| formula | space group | case | theory | remark | highest zone-center phonon frequency [cm⁻¹] |
|---|---|---|---|---|---|
| ZrFeSi | P4/nmm | - | MACE-MPA-0 (machine-learned potential) | doubtful: it relaxed to a cell whose proportions differ from the given one's by over 8%; without LO-TO splitting | 360 |
| AuRhO2 (gold rhodium oxide) | R-3m | - | DFT (PBEsol) | without LO-TO splitting | 639 |
| RbNaIrF6 (rubidium sodium iridium fluoride) | P312 | - | hybrid DFT (HSE06) | without LO-TO splitting | 616 |
| Sn5Si4C3 | Pm | - | PET-OMat-S (machine-learned potential) | without LO-TO splitting | 807 |
| B2Sc3N4P | I-4m2 | - | PET-OMAD-S (machine-learned potential) | without LO-TO splitting | 795 |
| ZrPo | P63/mmc | +0.5% uniaxial strain along [1-100] | DFT (r2SCAN) | without LO-TO splitting | 167 |
| Ti2PbN (titanium lead nitride) | R-3m | - | DFT (PBEsol) | without LO-TO splitting | 601 |
| MnPtSi2 | P21 | - | MACE-MPA-0 (machine-learned potential) | without LO-TO splitting | 381 |
| Mg-Rh-Hg-Ag compound Mg4RhHg2Ag | R-3m | - | SevenNet-0 (machine-learned potential) | without LO-TO splitting | 225 |
| ordered Ta0.8Nb0.2W | P4/mmm | - | PET-OMat-S (machine-learned potential) | without LO-TO splitting | 233 |
| Sc-Li-Zn-Ga compound Sc4LiZnGa2 | P4/mmm | - | SevenNet-0 (machine-learned potential) | without LO-TO splitting | 260 |
| LiZrRhGe (lithium zirconium rhodium germanide) | F-43m | - | vdW-DF-C09 | without LO-TO splitting | 424 |